Computed values

- CsCl-type TlBr (Pm-3m): PBE electron effective mass 0.21 m₀ [expt.: electron mass 0.525 m_e (CsCl structure, polaron mass, R point)]